Computed values

1. reaction TiCp2* → Ti(Cp)* + (Cp)* on Si-terminated C49-TiSi2(021) (axes a < c < b): harmonic transition-state theory on RPBE//rev-vdW-DF2 (remark: the surface itself rearranges) lg(k_fwd/s⁻¹) at 200 °C 8.1, lg(k_fwd/s⁻¹) at 300 °C 9.1, lg(k_fwd/s⁻¹) at 400 °C 9.9
2. Ge4Se3S [P-1, triclinic], Ti substituting for Ge (TiGe), an ordered alloy, on the 2i site with 1 S + 2 Se neighbours at a mean 2.53 Å: DD-RSH-CAM (remark: this method missed its lab check on levels) zero-phonon energy for electron capture at a centre of charge +1 0.87 eV
3. TaN (21-34) twin boundary (WC type): LDA + Landauer transport (remark: the same calculation in r2SCAN missed its lab check on pure metals' clean boundaries; a lower structure may exist; sensitive to the cell, as the crystal has few channels; its magnetic state is unsure) resistance-area product 91.0 fΩ m², average electron reflection coefficient 78.0 %, ballistic Landauer conductance per unit area 0.008571 ×10¹⁵ S/m²
4. In-Zn-O in the amorphous phase (In:Zn at. ratio 1:1), O atom (bonded to 2 In and 2 Zn; 3.98 Å from the defect) at interstitial H (charge -1; as H on metal; nearest metals In at 1.9 Å, In at 2.0 Å, In at 2.6 Å, In at 3.2 Å and In at 3.5 Å): HSE06 on r²SCAN geometries (remark: such values missed their lab check; a learned potential made the glass; usually not the lowest form at this charge) C_Q(¹⁷O) 1.47 MHz
5. AlN, Cr substituting for Al (CrAl), neutral, 3 unpaired electrons, 1e20 defects/cm³: r²SCAN + T-matrix and Boltzmann transport (remark: this method missed its lab check; leaves out scattering by the defect's spin or reorientation) mean phonon-defect scattering rate at 2 THz (mass perturbation only) 0.11 ns⁻¹, mean phonon-defect scattering rate at 3 THz (mass perturbation only) 0.63 ns⁻¹, mean phonon-defect scattering rate at 4 THz (mass perturbation only) 2.6 ns⁻¹, mean phonon-defect scattering rate at 6 THz (mass perturbation only) 35 ns⁻¹, mean phonon-defect scattering rate at 8 THz (mass perturbation only) 49 ns⁻¹, mean phonon-defect scattering rate at 12 THz (mass perturbation only) 37 ns⁻¹
6. [Sr(C4H4O6)(OH)(H2O)5]⁻(aq), distorted pentagonal bipyramidal, singlet, ligand bound by 1 carboxyl O, protonated at alcohol O ×2; ligand, in any protonation state: L-tartrate: ωB97M-V/SMD//B3LYP-D4 with no outer waters HOMO eigenvalue -9.692 eV, E(LUMO) (may correspond to a diffuse state) 0.476 eV, implicit-solvent free energy of solvation -482.0 kJ mol⁻¹, dipole moment μ about the centre of mass 31.89 D
7. first transition state in the aqueous cleavage of the In-O bond of [In(OH)3-OSi(OH)3]⁻ (a cluster model of a silicate of In) by H3PO4, 3 further explicit waters, etchant at 1 mol/L, a path on which the metal first binds the new group; at this point: In-O forms and In-O breaks: B3LYP-D4/C-PCM r(In–O_leaving) 2.113 Å, absolute value of the imaginary frequency 61 cm⁻¹, In-O distance (forming bond) 2.342 Å, angle between the forming bond and the leaving-group bond 88 °
8. added chlorine atom in amorphous W4N, in one cell, at the most stable site, with nearby atoms W 2.38, W 2.38, W 2.55, W 2.57, N 2.64, N 2.68, N 2.69, N 2.70 Å away, without zero-point energy: DFT (r2SCAN) (remark: not checked against measurements; a learned potential made the glass) solution energy per atom at the energetically most favourable site, relative to Cl2(g) 0.33 eV
9. amorphous In-Ga-Zn oxide (In:Ga:Zn = 5:1:3), O atom (neighbours Ga at 1.79 Å (which has 4 O), Zn at 1.92 Å (5 O), In at 2.20 Å (6 O)), defect-free, quenched sample 5, 1 eV broadening, energy scale calibrated to ZnO's measured peak: LAK with a full core hole on r²SCAN geometries (remark: not checked against measurements; a learned potential made the glass) maximum cross-section σ_max of the 1st of 3 O K-edge absorption peaks 1.09 Mb, σ_peak (O K-edge, 2nd of 3 peaks) 0.68 Mb, O K-edge NEXAFS cross section at the 3rd of 3 maxima 0.41 Mb
10. Ta diffusion along the (10-13)[1-210] symmetric tilt grain boundary in hcp Ru: DFT (r2SCAN) (remark: this method missed its lab check) activation energy Q for diffusion parallel to [1-210], incl. any defect formation 3.45 eV, activation energy Q for diffusion parallel to [30-3-2], incl. any defect formation 5.04 eV, activation energy in the easiest direction minus the bulk value -1.64 eV, Ea,gb(min) − Ea,bulk + ΔE_seg -2.22 eV
11. m-ZrO2, Pt substituting for Zr (PtZr), charge +1, spin 1/2, about C1 symmetry, nucleus: Pt with 6 O at 1.93 to 2.10 Å, part of the defect, 1.93 Å from the atom with the most spin: r²SCAN on HSE06 geometries atomic spin population (Voronoi partitioning) 0.327 electrons
12. ZnTe, H interstitial (H_i), net spin 0 μB at charge +1 and 1 μB at charge 0: HISS + one-dimensional multiphonon theory with HSE06 coupling (remark: one charge is never the lowest (negative U); other routes probably dominate; such values missed their lab check badly, and real capture can be far faster) hole trapping cross-section at 300 K, direct multiphonon mechanism, trap charge 0 before capture 2.8e-24 cm²
13. In-Zn-O in the amorphous phase (In:Zn at. ratio 1:2), O atom (bonded to 1 In and 3 Zn; 3.94 Å from the defect) at an O vacancy holding two H (charge +2; as one H on metal and a hydroxyl; the missing O was bonded to 2 In and 2 Zn; nearest metals In at 2.1 Å, Zn at 2.1 Å, Zn at 2.4 Å, In at 2.8 Å and Zn at 3.0 Å): DFT (r2SCAN) (remark: such values missed their lab check; a learned potential made the glass) C_Q(¹⁷O) 3.04 MHz, asymmetry parameter η of the electric field gradient tensor 0.35
14. H3O⁺-mediated Ga–N bond hydrolysis in Ga(OH)F(H2O)–NHGa(OH)2(H2O) (GaN cluster model) in aqueous solution, 3 further explicit waters, etchant at 1 mol/L, hydrolysis: ωB97M-V/SMD//B3LYP-D4 (remark: this method missed its lab check; includes the metal's uptake of water; the metal may hold too few waters; forms with a further bridge, which can be much lower, were left out) free energy of the pre-reaction complex with respect to the isolated reactants at 25 °C -25.1 kJ mol⁻¹, Gibbs free energy of the TS relative to separated reactants, Ga-N cleavage with H transfer, at 25 °C 46.7 kJ mol⁻¹, relative free energy of the product complex (PC) at 25 °C, with the sum of the isolated reactants set to zero -32.1 kJ mol⁻¹
15. HfZrO4 [Pc, monoclinic], defect pair of an O vacancy and Ta substituting for Hf (VO–TaHf), polar orthorhombic phase, Hf and Zr in alternate (001) planes, charge 0, spin 1/2, on the O site with 2 Hf and 2 Zr at a mean 2.19 Å, about C1 symmetry, nucleus: Zr with 6 O at 2.07 to 2.21 Å, 3.32 Å from the atom with the most spin: DD-PBE0 on HSE06 geometries (remark: not checked against measurements) quadrupolar coupling constant of ⁹¹Zr -40.5 MHz
16. amorphous In-Ga-Zn oxide (In:Ga:Zn = 1:1:4), In atom (bonded to 5 O; 3.97 Å from the defect) at an O vacancy holding one H (charge -1; as H on metal; the missing O was bonded to 1 In, 1 Ga and 2 Zn; nearest metals Ga at 1.9 Å, Zn at 2.1 Å, In at 2.4 Å, Zn at 2.6 Å and In at 3.3 Å): HSE06 on r²SCAN geometries (remark: such values missed their lab check, which had only other elements; a learned potential made the glass; it may ionize in a larger cell; metals trap two of the electrons, and in HSE06 such forms are almost never as stable as charge +1) C_Q(¹¹⁵In) 73 MHz